Simulation summary

| Compound | Space group | Functional | Result |
|---|---|---|---|
| Li4PaNp3S8 | R-3m | r2SCAN | size of the spin moment per protactinium atom with spin-orbit interaction included 0.97 Bohr magnetons; size of the spin moment per neptunium atom with spin-orbit interaction included 3.52 Bohr magnetons; total m_s (with SOC) 13.55 μB per formula unit |
| Li3MnPtO6 | C2 | r2SCAN | size of the spin moment per manganese atom with spin-orbit interaction included 2.48 Bohr magnetons; size of the spin moment per platinum atom with spin-orbit interaction included 0.20 Bohr magnetons; total m_s (with SOC) 2.22 μB per formula unit |
| Nb3AtBr7 | P3m1 | r2SCAN+rVV10 | size of the spin moment per niobium atom with spin-orbit interaction included 0.18 Bohr magnetons |
| NaPuO2 | C2/c | r2SCAN+U | size of the spin moment per plutonium atom with spin-orbit interaction included 4.24 Bohr magnetons; total m_s (with SOC) 4.86 μB per formula unit |
| TlCuOsBr6 | P312 | r2SCAN+rVV10 | size of the spin moment per copper atom with spin-orbit interaction included 0.30 Bohr magnetons; size of the spin moment per osmium atom with spin-orbit interaction included 0.84 Bohr magnetons; total m_s (with SOC) 1.84 μB per formula unit |
| Pd2Pt3Cu | P-3m1 | r2SCAN | size of the spin moment per palladium atom with spin-orbit interaction included 0.00 Bohr magnetons; size of the spin moment per platinum atom with spin-orbit interaction included 0.00 Bohr magnetons; total m_s (with SOC) 0.00 μB per formula unit |
| Tl3Cu2CdF9 | P-3m1 | r2SCAN | size of the spin moment per copper atom with spin-orbit interaction included 0.77 Bohr magnetons; total m_s (with SOC) 1.99 μB per formula unit |
| RbNpSeS | R3m | r2SCAN+rVV10 | size of the spin moment per neptunium atom with spin-orbit interaction included 3.56 Bohr magnetons; total m_s (with SOC) 3.88 μB per formula unit |
| HfMnIn5 | P4/mmm | r2SCAN | size of the spin moment per manganese atom with spin-orbit interaction included 3.51 Bohr magnetons |
| MnNp3S6 | Cmc21 | r2SCAN | size of the spin moment per manganese atom with spin-orbit interaction included 4.08 Bohr magnetons |
| Ba2CoSbO6 | I4/mmm | r2SCAN+U | size of the spin moment per cobalt atom with spin-orbit interaction included 2.93 Bohr magnetons |
| Fr2NiVS4 | Fddd | r2SCAN+rVV10 | size of the spin moment per nickel atom with spin-orbit interaction included 0.77 Bohr magnetons |
| Ta3MnGa2C2 | P3m1 | r2SCAN | size of the spin moment per manganese atom with spin-orbit interaction included 2.88 Bohr magnetons; total m_s (with SOC) 2.87 μB per formula unit |
| K2NiNp3O12 | P-1 | r2SCAN+U | size of the spin moment per nickel atom with spin-orbit interaction included 1.67 Bohr magnetons; total m_s (with SOC) 2.94 μB per formula unit |
| Ag4PuF10 | I4/m | r2SCAN+U | size of the spin moment per silver atom with spin-orbit interaction included 0.32 Bohr magnetons; size of the spin moment per plutonium atom with spin-orbit interaction included 3.41 Bohr magnetons; total m_s (with SOC) 1.92 μB per formula unit |
| FeRhPd2Pt2 | Pmc21 | r2SCAN | size of the spin moment per iron atom with spin-orbit interaction included 3.50 Bohr magnetons; size of the spin moment per rhodium atom with spin-orbit interaction included 0.53 Bohr magnetons; size of the spin moment per palladium atom with spin-orbit interaction included 0.22 Bohr magnetons; size of the spin moment per platinum atom with spin-orbit interaction included 0.26 Bohr magnetons; total m_s (with SOC) 4.82 μB per formula unit |